First-principles data

Crystal	Space group	Case	experiment	Method	Remark	WF [eV]
Ta2W2Mo3	C2/m	(110) surface, 8.7 Å film	-	r2SCAN	-	4.49
FeAl	-	(110) film, about 8 Å thick, with Rh for the outermost Al	-	r2SCAN	-	4.56
tetragonal manganese nickel oxide MnNiO<sub>2</sub>	P4/mmm	(110) facet, 4.4 Å slab	-	PBE	not the ground state	3.96
Pd-In compound Pd<sub>3</sub>In	-	(100) slab, ~8 Å slab cut parallel to {110} of the tetragonal parent structure, with Tl occupying the outermost In sites	-	PBE	-	4.43
hexagonal tantalum niobium carbide TaNbC<sub>2</sub>	P-6m2	(11-20) facet, 7.6 Å slab	-	PBEsol	-	3.88
B35 iron germanide	-	(10-10) facet, 15.6 Å slab	-	r2SCAN	doubtful	4.45
Y-Au-Pb compound YAuPb	-	(110) slab, film thickness ~10 Å	-	PBEsol	doubtful	3.78
WC-type niobium nitride	-	(11-20) facet, 4.4 Å slab	NbN (phase not stated): work function 3.92 eV	PBE	-	3.82
CuAuSn	-	(001) film, about 13 Å thick ({001} on the underlying tetragonal axes)	-	PBEsol	-	4.59
orthorhombic TiHfGe<sub>2</sub>Si<sub>2</sub>	F222	(110) facet, 8.7 Å slab	-	PBEsol	-	4.08
LaAu	Cmcm	(010) surface, 17.0 Å film	-	vdW-DF	-	2.07
Cu3Au-type InLa<sub>3</sub>	-	(111) facet, 14.7 Å slab	-	r2SCAN	-	3.04